First-principles data

r²SCAN+rVV10 run on brannerite-type magnesium metavanadate finished: theoretical density = 3.76 g/cc, signed distance to the hull of all other phases (positive above) = -8 meV per atom, energy of cohesion = 5.90 eV atom⁻¹
r²SCAN+rVV10 run on tetragonal NaInSe2 (space group #141) finished: theoretical density = 5.18 g/cc, energy of cohesion = 3.25 eV atom⁻¹
r2SCAN run on orthorhombic ScH2I (space group #54) finished: theoretical density = 3.66 g/cc, signed distance to the hull of all other phases (positive above) = 36 meV per atom, energy of cohesion = 3.34 eV atom⁻¹
r2SCAN run on orthorhombic Zr3AsSe (space group #62), non-spin-polarized finished: theoretical density = 7.06 g/cc, energy of cohesion = 5.66 eV atom⁻¹, density of states at the Fermi level = 0.596 per eV per atom
r²SCAN+rVV10 run on monoclinic SbO2F (space group #15) finished: theoretical density = 5.85 g/cc, signed distance to the hull of all other phases (positive above) = 43 meV per atom, energy of cohesion = 4.09 eV atom⁻¹
r²SCAN+rVV10 run on trigonal metallic silver (space group #162) finished: theoretical density = 10.07 g/cc, signed distance to the hull of all other phases (positive above) = 72 meV per atom, energy of cohesion = 3.10 eV atom⁻¹, density of states at the Fermi level = 0.25 per eV per atom; vs observed: Ag (Fm-3m): density = 10.51 g/cm³ (99.9% Ag), cohesive energy = 284.55 kJ/mol (enthalpy of atomization at 298 K)
r²SCAN+rVV10 run on trigonal AgHf3Te6 (space group #162) finished: theoretical density = 8.07 g/cc, energy of cohesion = 4.64 eV atom⁻¹, density of states at the Fermi level = 0.338 per eV per atom
r²SCAN+rVV10 run on tetragonal lanthanum metal (space group #123) finished: theoretical density = 6.19 g/cc, signed distance to the hull of all other phases (positive above) = 48 meV per atom, energy of cohesion = 4.18 eV atom⁻¹, density of states at the Fermi level = 1.25 per eV per atom; vs observed: La (P63/mmc): cohesive energy = 431 kJ/mol, or 4.47 eV per atom (atomisation enthalpy); La (hexagonal, P63/mmc): density = 6.15 g/cm³